At the r²SCAN level, the F_i-F_i complex in m-hafnia (charge -2) (remark: such values missed their lab check, which had only other elements; the frozen core may make Hf's shifts 10 to 20% too large) shows an initial-state Hf 4f binding-energy shift from the perfect crystal (mean over 2 atoms 3.3 Å from the defect's centre) of -0.36 eV, an initial-state Hf 4f binding-energy shift from the perfect crystal (mean over 2 atoms 5.0 Å from the defect's centre) of -0.06 eV and an initial-state Hf 4f binding-energy shift from the perfect crystal (mean over 2 atoms 5.2 Å from the defect's centre) of -0.12 eV.